{"compound": "AlGa7Te2Se2S4", "system": "sheet", "method": "RPBE", "remark": "doubtful", "conduction band minimum below the vacuum level [eV]": 3.54}
{"compound": "trigonal Ga3AlN4 (gallium aluminum nitride)", "space_group": "P3m1, #156", "system": "(11-20) surface plane, 6.3 Å film", "method": "PBEsol", "E_vac − E_VBM [eV]": 5.92}
{"compound": "Ga2TeSe", "space_group": "Cm", "system": "sheet, 1 layer", "method": "r2SCAN+D3(BJ)", "average nearest-neighbour interatomic distance [angstrom]": 2.484, "height difference Δz between the highest and lowest atoms [angstrom]": 5.090, "lattice parameter along the a axis [angstrom]": 3.932, "b lattice parameter [angstrom]": 22.80}
{"compound": "orthorhombic WMoSe4 (tungsten molybdenum selenide)", "space_group": "Pmmn, #59", "method": "rev-vdW-DF2", "volume per atom [Å³/atom]": 20.6}
{"compound": "trigonal Re2Cr intermetallic", "space_group": "P-3m1, #164", "system": "(0001) surface plane, 6.6 Å film", "method": "PW91", "remark": "doubtful", "density of electronic states g(E) within roughly 0.2 eV on either side of the Fermi level [states/eV per atom]": 0.759}
{"compound": "CuAl5", "space_group": "Cmmm", "system": "(100) surface, 5.9 Å film", "method": "PBEsol", "work function φ [eV]": 4.53}
{"compound": "tetragonal Hf3Si2 (hafnium silicide)", "space_group": "P4/mbm, #127", "system": "neutral Hf vacancy defect (6-fold site), 30-atom cell", "method": "r²SCAN", "average displacement of first-nearest-neighbor atoms away from the defect site [angstrom]": -0.026, "maximum displacement of a host atom from its unrelaxed position [angstrom]": 0.052}
{"compound": "ZrVS2Se2", "space_group": "Pm", "method": "vdW-DF-C09", "density of electronic states g(E) within roughly 0.2 eV on either side of the Fermi level [states/eV per atom]": 0.513, "spin polarization around the Fermi energy [%]": 72.54, "maximum spin magnetic moment on a single atom [μ_B]": 1.145}
{"compound": "trigonal GeBi3SbTe7", "space_group": "P3m1, #156", "system": "I-for-Te substitution (site 6 of 7), 1 in 21", "method": "rev-vdW-DF2", "lattice parameter along the a axis [angstrom]": 4.407, "c-axis length [angstrom]": 23.61, "avg. dopant–NN distance (3 neighbors) [angstrom]": 3.260, "lattice volume change on a per-atom basis [%]": 1.042}
{"compound": "orthorhombic TiIrO4 (titanium iridium oxide)", "space_group": "Cmmm, #65", "system": "neutral Ti vacancy defect, 24-atom cell", "method": "LDA", "average displacement of first-nearest-neighbor atoms away from the defect site [angstrom]": 0.152, "maximum displacement of a host atom from its unrelaxed position [angstrom]": 0.194}
{"compound": "orthorhombic BaPbZr2O6 (barium lead zirconium oxide)", "space_group": "Pmm2, #25", "system": "neutral O vacancy defect (2-fold site), 30-atom cell, from the pure elements", "method": "PBE", "formation energy E_f [eV]": 4.98}
{"compound": "indium monoarsenide", "system": "(110)-cut slab, about 9 Å thick, with N for the outermost As", "method": "HSEsol", "conduction band minimum below the vacuum level [eV]": 5.13}
{"compound": "tetradymite-type Bi2Te2Se", "space_group": "R-3m, #166", "system": "freestanding sheet, 3 layers", "method": "vdW-DF2", "E_vac − E_VBM [eV]": 5.51}
{"compound": "WSi2", "system": "(001) film, about 8 Å thick", "method": "PBE", "work function φ [eV]": 4.54}
{"compound": "Ga2In3As5", "space_group": "Cm", "system": "neutral Ga vacancy (site 2 of 2), 40-atom cell", "method": "r²SCAN", "average displacement of first-nearest-neighbor atoms away from the defect site [angstrom]": -0.175, "maximum displacement of a host atom from its unrelaxed position [angstrom]": 0.530}
{"compound": "monoclinic B8N7P", "space_group": "Pm, #6", "method": "PBEsol", "remark": "doubtful: the average over energy may be far from the value at the Fermi level itself, and can even change the other way", "density of electronic states g(E) within roughly 0.4 eV on either side of the Fermi level [states/eV per atom]": 0.008}
{"compound": "η-Hf3N2", "method": "optB88-vdW", "density of electronic states g(E) within roughly 0.4 eV on either side of the Fermi level [states/eV per atom]": 0.366}
{"compound": "vanadium(IV) oxide", "system": "(100)-cut slab, about 9 Å thick, with Se for the outermost O", "method": "PBE", "magnetic moment [μ_B/atom]": 0.35}
{"compound": "monoclinic AlCu intermetallic", "space_group": "C2/m, #12", "method": "EAM (force field)", "volume per atom [Å³/atom]": 13.1}
{"compound": "rhombohedral CoCuSi4 (cobalt copper silicide)", "space_group": "R-3m, #166", "system": "(11-20) surface plane, 3.8 Å film", "method": "PBE", "remark": "doubtful: it includes the strain energy of another functional's geometry", "surface energy per unit area [J/m2]": 1.14}
{"compound": "orthorhombic barium metatitanate", "space_group": "Cmm2, #35", "system": "neutral Ba vacancy defect, under +2.4% of biaxial strain in the (110) plane, 30-atom cell", "method": "PBE", "average displacement of first-nearest-neighbor atoms away from the defect site [angstrom]": 0.050, "maximum displacement of a host atom from its unrelaxed position [angstrom]": 0.103}
{"compound": "orthorhombic calcium metastannate (001)", "space_group": "Pnma, #62", "system": "11.2 Å film", "method": "PBE", "conduction band minimum below the vacuum level [eV]": 4.64}
{"compound": "orthorhombic thorium monosilicide", "space_group": "Pnma, #62", "system": "Sc-for-Th substitution, 1 in 16", "method": "r²SCAN", "density of electronic states g(E) within roughly 0.4 eV on either side of the Fermi level [states/eV per atom]": 0.661}
{"compound": "orthorhombic MgHfB4 (magnesium hafnium boride)", "space_group": "Pmmm, #47", "method": "LDA", "density of electronic states g(E) within roughly 0.4 eV on either side of the Fermi level [states/eV per atom]": 0.219}